Calculated properties

| Crystal | Case | Method | Remark | Result |
|---|---|---|---|---|
| β-Si3N4(0001) (OH: 6.0 nm⁻², NH: 6.0 nm⁻²) | etch step (*N)2(*NH)Si(OH) + HF(g) → (*N)2SiF(OH)···*NH2 (HF adding across the Si-N back bond (to *NH)), simulation cell of 1.50 nm² | transition-state theory on RPBE//r2SCAN+rVV10 | r2SCAN+rVV10 missed its lab check on barriers; the surface is metastable, as it has a lower form | log10 of the reaction rate per free site in s⁻¹ from the gas phase at 1 Torr and 25 °C -18.1; log10 of the reaction rate per free site in s⁻¹ from the gas phase at 1 Torr and 250 °C -9.3; log10 of the reaction rate per free site in s⁻¹ from the gas phase at 1 Torr and 600 °C -4.7; log10 of the rate constant in s⁻¹ for reaction from the adsorbed state at 25 °C -11.9; log10 of the rate constant in s⁻¹ for reaction from the adsorbed state at 250 °C -1.5 |
| H-terminated Si(100)-(2×1) with one H per dimer atom | reaction Si-H* + SiH2I2 → Si-SiH2I* + HI (ligand exchange on a hydrogen-ended surface), A = 1.18 nm² per surface cell | transition-state theory on RPBE//r2SCAN+rVV10 | not checked against measurements | log10 of the reaction rate per free site in s⁻¹ from the gas at 1 Torr and 100 °C -29.7; log10 of the reaction rate per free site in s⁻¹ from the gas at 1 Torr and 200 °C -23.2; log10 of the reaction rate per free site in s⁻¹ from the gas at 1 Torr and 300 °C -19.0; log10 of the reaction rate per free site in s⁻¹ from the gas at 1 Torr and 400 °C -16.0 |
| Cl-terminated Si(001)-(2×1) except at the reaction site | reaction C2H2(g) → C2H2* (addition to dangling bonds; one C atom bonds to each site) at the two atoms of one dimer (bare Ge and bare Ge), A = 2.36 nm² per surface cell | transition-state theory on RPBE//r2SCAN+rVV10 | r2SCAN+rVV10 missed its lab check on barriers | log10 of the reaction rate per free site in s⁻¹ from the gas at 1 Torr and 400 °C 1.7; log10 of the reaction rate per free site in s⁻¹ from the gas at 1 Torr and 600 °C 2.0; log10 of the reaction rate per free site in s⁻¹ from the gas at 1 Torr and 800 °C 2.1; log10 of the reaction rate per free site in s⁻¹ from the gas at 1 Torr and 1000 °C 2.3 |
| α-cristobalite SiO2(101) with mixed OSiMe3/OH termination (2.4 and 2.4 nm⁻², respectively) | etch step (*O)Si(CH3)3 + FNO(g) → (*O)SiF(CH3)2 + CH3(NO)(g) (FNO replacing CH3), surface area of 1.63 nm² per cell | transition-state theory on HSE06-D3(BJ)//r2SCAN+rVV10 | r2SCAN+rVV10 missed its lab check on barriers; a lower path may exist | log10 of the reaction rate per free site (s⁻¹) from the gas at 1 Torr and 25 °C -24.3; log10 of the reaction rate per free site (s⁻¹) from the gas at 1 Torr and 250 °C -13.7; log10 of the reaction rate per free site (s⁻¹) from the gas at 1 Torr and 600 °C -7.8; log10 of the rate constant (s⁻¹) from the adsorbed state at 25 °C -15.4 |
| unpassivated Cu(111) surface | reaction B2H6 → H* + B2H5* (dissociative adsorption), A = 0.88 nm² per surface cell | transition-state theory on RPBE//r2SCAN+rVV10 | r2SCAN+rVV10 missed its lab check on barriers | log10 of the reaction rate per free site in s⁻¹ from the gas at 1 Torr and 100 °C -11.1; log10 of the reaction rate per free site in s⁻¹ from the gas at 1 Torr and 200 °C -8.4; log10 of the reaction rate per free site in s⁻¹ from the gas at 1 Torr and 300 °C -6.5; log10 of the reaction rate per free site in s⁻¹ from the gas at 1 Torr and 400 °C -5.2 |
| slab of Ge(110) whose top-layer atoms are each capped with one H | etch step (*Ge)(*GeH)GeF2 + HCl(g) → (*Ge)GeClF2 + *GeH2 (HCl breaking the Ge-Ge chain bond; once the site has reacted with 1 HF), simulation cell of 1.36 nm² | transition-state theory on HSE06-D3(BJ)//r2SCAN+rVV10 with a ωB97M-V cluster correction | r2SCAN+rVV10 missed its lab check on barriers | log10 of the reaction rate per free site in s⁻¹ from the gas phase at 1 Torr and 25 °C -26.0; log10 of the reaction rate per free site in s⁻¹ from the gas phase at 1 Torr and 250 °C -13.6; log10 of the reaction rate per free site in s⁻¹ from the gas phase at 1 Torr and 600 °C -6.9; log10 of the rate constant in s⁻¹ for reaction from the adsorbed state at 25 °C -19.8; log10 of the rate constant in s⁻¹ for reaction from the adsorbed state at 250 °C -6.1 |
| 4H-polytype SiC(11-20) otherwise covered by H | reaction PH3(g) → PH2* + H* (dissociative adsorption; PH2 goes to the Si atom and H to the C atom) at two bonded surface atoms (bare Si and bare C), A = 1.07 nm² per surface cell | transition-state theory on RPBE//r2SCAN+rVV10 | r2SCAN+rVV10 missed its lab check on barriers | log10 of the reaction rate per free site in s⁻¹ from the gas at 1 Torr and 1100 °C 1.5; log10 of the reaction rate per free site in s⁻¹ from the gas at 1 Torr and 1350 °C 1.8; log10 of the reaction rate per free site in s⁻¹ from the gas at 1 Torr and 1600 °C 2.0 |
| α-AlF3(01-12) carrying one AlF3 adspecies | ligand transfer F* + SiCl4 → Cl* + SiFCl3, which hands Cl to the added Al atom (originally bonded to 5 F), surface area of 1.92 nm² per cell | transition-state theory on rev-vdW-DF2//r2SCAN+rVV10 | r2SCAN+rVV10 missed its lab check on barriers; a higher saddle may lie on the way; the barrier may be largely the molecule's release from another site; the products lie above the transition state | log10 of the reaction rate per free site (s⁻¹) from the gas at 1 Torr and 150 °C -7.3; log10 of the reaction rate per free site (s⁻¹) from the gas at 1 Torr and 250 °C -5.6; log10 of the reaction rate per free site (s⁻¹) from the gas at 1 Torr and 350 °C -4.4; log10 of the rate constant (s⁻¹) from the adsorbed state at 150 °C -1.3; log10 of the rate constant (s⁻¹) from the adsorbed state at 250 °C 1.4; log10 of the rate constant (s⁻¹) from the adsorbed state at 350 °C 3.3 |
| (0001) surface of LaF3 | ligand transfer F* + SiCl4 → Cl* + SiFCl3, which hands Cl to a top La atom (originally bonded to 9 F; already with 2 Cl in place of as many F), surface area of 1.33 nm² per cell | transition-state theory on HSE06-D3(BJ)//r2SCAN+rVV10 | r2SCAN+rVV10 missed its lab check on barriers; a higher saddle may lie on the way; other bonds change too | log10 of the reaction rate per free site (s⁻¹) from the gas at 1 Torr and 150 °C 1.9; log10 of the reaction rate per free site (s⁻¹) from the gas at 1 Torr and 250 °C 1.8; log10 of the reaction rate per free site (s⁻¹) from the gas at 1 Torr and 350 °C 1.7; log10 of the rate constant (s⁻¹) from the adsorbed state at 150 °C 4.8; log10 of the rate constant (s⁻¹) from the adsorbed state at 250 °C 6.1; log10 of the rate constant (s⁻¹) from the adsorbed state at 350 °C 7.1 |
| clean GaN(000-1) 2x2, Ga adatom model | reaction N2H4(g) → NH2* + NH2* (dissociative adsorption; NH2 goes to the N rest atom and NH2 to the Ga adatom) at an adatom and the nearest rest atom (bare Ga and bare N), A = 1.05 nm² per surface cell | transition-state theory on r2SCAN+rVV10 | this method missed its lab check on barriers | log10 of the reaction rate per free site in s⁻¹ from the gas at 1 Torr and 700 °C 4.3; log10 of the reaction rate per free site in s⁻¹ from the gas at 1 Torr and 900 °C 4.0; log10 of the reaction rate per free site in s⁻¹ from the gas at 1 Torr and 1100 °C 3.7; log10 of the rate constant in s⁻¹ from the adsorbed state at 700 °C 6.4; log10 of the rate constant in s⁻¹ from the adsorbed state at 900 °C 7.5; log10 of the rate constant in s⁻¹ from the adsorbed state at 1100 °C 8.3 |